DFT results

We ran DFT-r2SCAN on YNi2In5 in Immm, #71 and found that its minimum Ni–In interatomic distance is 2.54 Å and its minimum Y–Ni interatomic distance is 3.31 Å.
When Y4RuTe3 in Cmmm, #65 is calculated with r2SCAN+rVV10, the lightness (L*) is 69, the a* value is -7, the CIELAB yellow-blue coordinate b* is 10 and the chroma (C*_ab) is 12.
We ran r2SCAN + spin-orbit coupling on BaLuAgSe3 in Cmcm, #63 and found that its valence-band spin-orbit splitting Δ_SO is 0.33 eV, its valence-band spin-splitting energy is 0.00 meV, its valence-band spin-splitting coefficient α is 0.00 eV Å, its energy separation of the spin-split conduction bands is 0.00 meV and its spin-splitting coefficient α_CB is 0.00 eV Å.
We ran r2SCAN+rVV10 on C8H16N6S2 in C2/c and found that its B/G is 1.54, its speed of longitudinal sound waves is 3.66 km s⁻¹, its transverse sound velocity is 2.16 km s⁻¹, its Debye velocity is 2.39 km s⁻¹, its Debye temperature (Θ_D) is 341 K and its minimum lattice thermal conductivity is 1.0 W/m-K.
We ran DFT-r2SCAN on LiCeCuP2 in P3m1, #156 and found that its theoretical band gap E_g is 0.55 eV.
When FeRuPtGa in F-43m, #216 is calculated with DFT-r2SCAN, the minimum Fe–Pt interatomic distance is 2.62 Å, the minimum Fe–Ru interatomic distance is 2.62 Å and the minimum Ru–Ga interatomic distance is 2.62 Å.
We ran DFT-r2SCAN on LaAu3Bi in Cmcm, #63 and found that its electron occupation of the 5d subshell per lanthanum atom is 2.1, its band center ε_5d − E_F of occupied La states is -2.79 eV, its electron occupation of the 4f subshell per lanthanum atom is 0.2, its band center ε_4f − E_F of occupied La states is -2.19 eV, its electron occupation of the 5d subshell per gold atom is 9.6 and its band center ε_5d − E_F of occupied Au states is -4.65 eV.
We ran DFT-r2SCAN on Sc2Ta2C3 in C2/m and found that its C44 is 150 GPa, its C55 is 137 GPa, its C66 is 128 GPa, its C15 is 64.8 GPa, its C25 is 1.3 GPa and its C35 is 52.1 GPa.
When K2TiTeO6 in R3, #146 is calculated with DFT-r2SCAN, the E_above_hull is 0.0 meV atom⁻¹, the E_coh per atom is 4.69 eV atom⁻¹, the ρ is 3.94 g/cm3 and the energy of formation including the spin-orbit interaction is -2.110 eV atom⁻¹.
We ran DFT-r2SCAN on Sc2Zr3Zn3 in Immm, #71 and found that its orbital-resolved DOS at E_F for Sc 3d (eV⁻¹ per Sc atom) is 0.64, its orbital-resolved DOS at E_F for Zr 4d (eV⁻¹ per Zr atom) is 1.11 and its orbital-resolved DOS at E_F for Zn 3d (eV⁻¹ per Zn atom) is 0.014.
When Ba2Au2Al6Si3 in I4mm, #107 is calculated with DFT-r2SCAN, the electron occupation of the 3p subshell per silicon atom is 3.3 and the band center ε_3p − E_F of occupied Si states is -3.46 eV.
We ran r2SCAN+rVV10 on C12H10CuN2O8 in P-1, #2 and found that its mean Bader effective charge Q_B of N is -1.33 e, its mean Bader effective charge Q_B of H is 0.43 e, its mean Bader effective charge Q_B of Cu is 1.22 e, its mean Bader effective charge Q_B of C is 0.58 e and its mean Bader effective charge Q_B of O is -1.23 e.
When RbZnInI4 in P2_1/m, #11 is calculated with r2SCAN+rVV10, the E_form is -0.93 eV atom⁻¹.
We ran DFT-HSE06 on Sr5Cr3F19 in P1, #1 and found that its theoretical band gap E_g is 4.65 eV.
When Y2FeNi3Ge4 in P-4m2, #115 is calculated with DFT-r2SCAN, the volume is 16.0 A^3/atom.
When Y5Sn3Se in P6_3/mcm, #193 is calculated with DFT-r2SCAN, the electron occupation of the 4p subshell per selenium atom is 4.5 and the band center ε_4p − E_F of occupied Se states is -4.57 eV.
We ran r2SCAN + spin-orbit coupling on C11H14BrNO3S in P-1 and found that its valence-band spin-splitting energy is 0.00 meV, its valence-band spin-splitting coefficient α is 0.00 eV Å, its energy separation of the spin-split conduction bands is 0.00 meV and its spin-splitting coefficient α_CB is 0.00 eV Å.
We ran DFT-r2SCAN on Ni9CuSb2 in P4/mmm, #123 and found that its volume is 12.0 A^3/atom.
When Na2BaCuV2O8 in C2/c, #15 is calculated with DFT-r2SCAN, the magnetization M is 0.00 μB/atom.
We ran r2SCAN+U+rVV10 shifted to the HSE06 gap on CoNpI6 in C2/m and found that its long-wavelength limit of the optical refractive index n_∞ is 2.24, its optical permittivity ε_opt is 5.02, its RI at 589 nm is 2.54, its long-wavelength birefringence is 0.120, its Δn at 589 nm is 0.165 and its direct absorption edge (α = 1 μm⁻¹) is 2.08 eV.
We ran r2SCAN+rVV10 on FrEuBi in P4/nmm and found that its E_form is -0.83 eV atom⁻¹.
We ran r2SCAN+U+rVV10 shifted to the HSE06 gap on CsHgVCl6 in C2, #5 and found that its RI at 589 nm (18° from the c axis) is 1.75, its principal refractive index at 589 nm (19° from a) is 1.81 and its refractive index n along [010] at λ = 589 nm is 1.82.
We ran DFT-r2SCAN on YbMo6Se8 in R-3, #148 and found that its minimum Mo–Se interatomic distance is 2.52 Å and its minimum Yb–Se interatomic distance is 2.82 Å.
When V2ZnGa in P4/mmm is calculated with DFT-r2SCAN, the reflectance at 450 nm is 57 %, the reflectance at 550 nm is 52 %, the reflectance at 633 nm is 52 % and the reflectance at 650 nm is 52 %.
We ran DFT-r2SCAN on CaAlSi in P6_3/mmc, #194 and found that its imaginary part of the dielectric constant due to interband transitions at 0.5 eV is 1.7, its imaginary part of the dielectric constant due to interband transitions at 0.75 eV is 25, its imaginary part of the dielectric constant due to interband transitions at 1 eV is 22, its imaginary part of the dielectric constant due to interband transitions at 1.25 eV is 13, its imaginary part of the dielectric constant due to interband transitions at 1.5 eV is 12 and its imaginary part of the dielectric constant due to interband transitions at 2 eV is 12.
When Ba2ZnNbO6 in Fm-3m, #225 is calculated with DFT-r2SCAN, the average Bader volume of Ba is 21.3 Å^3, the average Bader volume of Zn is 8.4 Å^3, the average Bader volume of Nb is 8.8 Å^3 and the average Bader volume of O is 12.7 Å^3.
We ran DFT-r2SCAN on Sc5Si2S2 in Cmce and found that its theoretical band gap E_g is 0.00 eV.
We ran r2SCAN+rVV10 on Ba2ScInTe5 in Cmc2_1, #36 and found that its splitting of the top two valence bands is 0.01 eV.
We ran r2SCAN+rVV10 on C26H46O4 in P-1, #2 and found that its C11 is 32.4 GPa, its C12 is 6.6 GPa, its C13 is 21.6 GPa, its C22 is 25.3 GPa, its C23 is 5.5 GPa and its C33 is 21.4 GPa.
We ran DFT-r2SCAN on Sr2PtSbO6 in C2/m and found that its B/G is 2.54, its speed of longitudinal sound waves is 5.17 km s⁻¹, its transverse sound velocity is 2.63 km s⁻¹, its Debye velocity is 2.95 km s⁻¹, its Debye temperature (Θ_D) is 363 K and its minimum lattice thermal conductivity is 0.99 W/m-K.
We ran DFT-r2SCAN on PtCu5 in C2/m, #12 and found that its first-neighbor distance r(Cu–Cu) is 2.52 Å and its minimum Pt–Cu interatomic distance is 2.58 Å.
When Sc6Cu2In in Immm, #71 is calculated with DFT-r2SCAN, the orbital-resolved DOS at E_F for Sc 3d (eV⁻¹ per Sc atom) is 0.73, the orbital-resolved DOS at E_F for Cu 3d (eV⁻¹ per Cu atom) is 0.10, the orbital-resolved DOS at E_F for In 5s (eV⁻¹ per In atom) is 0.020 and the orbital-resolved DOS at E_F for In 5p (eV⁻¹ per In atom) is 0.28.